Computed values

We ran r²SCAN on PdMg<sub>4</sub>Sb [C2/c] and found that its bulk resistivity times mean free path along the axis where the product is largest is 34.4 ×10⁻¹⁶ Ω m².
When PuPaCs<sub>2</sub>S<sub>4</sub> [P2/m] is calculated with r2SCAN+rVV10, the bulk resistivity times mean free path along the axis where the product is largest is 226 ×10⁻¹⁶ Ω m² and the current spin polarization is 97 %.
When AgZn7Ga4 [P-3m1] is calculated with r²SCAN, the bulk resistivity times mean free path along the axis where the product is largest is 15.1 ×10⁻¹⁶ Ω m².
We ran r²SCAN on Tb2Pd2In [P4/mbm] and found that its bulk resistivity times mean free path along the axis where the product is largest is 21.3 ×10⁻¹⁶ Ω m².
We ran r²SCAN on CuNiMg<sub>14</sub> [Amm2] and found that its bulk resistivity times mean free path along the axis where the product is largest is 16.2 ×10⁻¹⁶ Ω m².
When Ga<sub>4</sub>Cu<sub>15</sub>Si [P4/mmm] is calculated with r²SCAN, the bulk resistivity times mean free path along the axis where the product is largest is 10.2 ×10⁻¹⁶ Ω m².
We ran r²SCAN on Ga<sub>3</sub>Pt<sub>4</sub>PdBa<sub>2</sub> [P-4m2] and found that its bulk resistivity times mean free path along the axis where the product is largest is 51.4 ×10⁻¹⁶ Ω m².
We ran r²SCAN on Sc3Hf5N8 [R-3m] and found that its bulk resistivity times mean free path along the axis where the product is largest is 10.6 ×10⁻¹⁶ Ω m².
When AlZn<sub>11</sub>Mg [C2/m] is calculated with r²SCAN, the bulk resistivity times mean free path along the axis where the product is largest is 13.3 ×10⁻¹⁶ Ω m².
When TaScGe [P4/nmm] is calculated with r²SCAN, the bulk resistivity times mean free path along the axis where the product is largest is 31.6 ×10⁻¹⁶ Ω m² and the current spin polarization is 20 %.
When AgZr6N4 [Cmcm] is calculated with r²SCAN, the bulk resistivity times mean free path along the axis where the product is largest is 26.5 ×10⁻¹⁶ Ω m².
When Ge<sub>5</sub>SbTe<sub>7</sub> [Cm] is calculated with r2SCAN+rVV10, the bulk resistivity times mean free path along the axis where the product is largest is 84.1 ×10⁻¹⁶ Ω m².
When Y6MgAl3 [P21/m] is calculated with r²SCAN, the bulk resistivity times mean free path along the axis where the product is largest is 57.5 ×10⁻¹⁶ Ω m².
We ran r²SCAN on NiCo<sub>3</sub> [P2<sub>1</sub>/m] and found that its bulk resistivity times mean free path along the axis where the product is largest is 9.79 ×10⁻¹⁶ Ω m² and its current spin polarization is 73 %.
We ran r²SCAN on GaPtU [P-62m] and found that its bulk resistivity times mean free path along the axis where the product is largest is 63.8 ×10⁻¹⁶ Ω m².
When IrCoY<sub>2</sub>B<sub>2</sub>N<sub>2</sub> [P-4m2] is calculated with r²SCAN, the bulk resistivity times mean free path along the axis where the product is largest is 37.9 ×10⁻¹⁶ Ω m² and the current spin polarization is -1 %.
We ran r²SCAN on Rh<sub>2</sub>Zr<sub>2</sub>Sc [Cmcm] and found that its bulk resistivity times mean free path along the axis where the product is largest is 59.3 ×10⁻¹⁶ Ω m² and its current spin polarization is 3 %.
We ran r²SCAN on Ga<sub>9</sub>Rh<sub>2</sub>Ca<sub>3</sub> [Immm] and found that its bulk resistivity times mean free path along the axis where the product is largest is 30.2 ×10⁻¹⁶ Ω m².
We ran r²SCAN on Ca2RhAl3 [P63/mmc] and found that its bulk resistivity times mean free path along the axis where the product is largest is 24.7 ×10⁻¹⁶ Ω m².
We ran r²SCAN on Al<sub>5</sub>Zn<sub>3</sub>Ba<sub>2</sub> [Ibam] and found that its bulk resistivity times mean free path along the axis where the product is largest is 22.5 ×10⁻¹⁶ Ω m².
We ran r2SCAN+rVV10 on BaPtAuBiSb [P21/m] and found that its bulk resistivity times mean free path along the axis where the product is largest is 36.2 ×10⁻¹⁶ Ω m².
When Zn<sub>8</sub>RhMg<sub>3</sub> [R3m] is calculated with r²SCAN, the bulk resistivity times mean free path along the axis where the product is largest is 26.1 ×10⁻¹⁶ Ω m².
When CeMgGa [P-62m] is calculated with r²SCAN, the bulk resistivity times mean free path along the axis where the product is largest is 231 ×10⁻¹⁶ Ω m².
We ran r²SCAN on IrCaSi<sub>2</sub> [Cmcm] and found that its bulk resistivity times mean free path along the axis where the product is largest is 27.4 ×10⁻¹⁶ Ω m².
When Ga<sub>3</sub>AgSr<sub>2</sub> [Pmm2] is calculated with r²SCAN, the bulk resistivity times mean free path along the axis where the product is largest is 54.4 ×10⁻¹⁶ Ω m².
We ran r²SCAN on TaZn8 [I4/mmm] and found that its bulk resistivity times mean free path along the axis where the product is largest is 14.1 ×10⁻¹⁶ Ω m².
When SnIn<sub>3</sub>Ca [Cmcm] is calculated with r²SCAN, the bulk resistivity times mean free path along the axis where the product is largest is 33.8 ×10⁻¹⁶ Ω m².
We ran r2SCAN+rVV10 on MnBeTlTe<sub>3</sub> [Cmcm] and found that its bulk resistivity times mean free path along the axis where the product is largest is 65.1 ×10⁻¹⁶ Ω m² and its current spin polarization is 97 %.
When Ca2MnPt3Si4 [P-4m2] is calculated with r²SCAN, the bulk resistivity times mean free path along the axis where the product is largest is 41.1 ×10⁻¹⁶ Ω m².
We ran r²SCAN on ReZr<sub>2</sub> [P4<sub>2</sub>/mnm] and found that its bulk resistivity times mean free path along the axis where the product is largest is 25.4 ×10⁻¹⁶ Ω m².
We ran r²SCAN on AlDyGe [Cmcm] and found that its bulk resistivity times mean free path along the axis where the product is largest is 30.0 ×10⁻¹⁶ Ω m².
We ran r²SCAN on InRhMg<sub>3</sub> [Cmcm] and found that its bulk resistivity times mean free path along the axis where the product is largest is 25.6 ×10⁻¹⁶ Ω m².